First-principles data

PtPdY2 (Pmn21)
functional: r²SCAN
per-atom electron population of the occupied Y(4d) states: 1.9
EF-referenced center of mass of the occupied Y 4d partial DOS: -2.50 eV
per-atom electron population of the occupied Pd(4d) states: 9.3
EF-referenced center of mass of the occupied Pd 4d partial DOS: -3.37 eV
per-atom electron population of the occupied Pt(5d) states: 9.0
EF-referenced center of mass of the occupied Pt 5d partial DOS: -3.51 eV

Ga12PdHo4 (Im-3m)
functional: r²SCAN
DOS at EF: 0.18 per eV per atom

Al2Cu3PdZr2 (P3m1)
functional: r²SCAN
ρ × λ (worst axis): 47.1 ×10⁻¹⁶ Ω m²

In2Na2Te3S (C2)
functional: HSE
theoretical VBM–CBM gap: 2.2 eV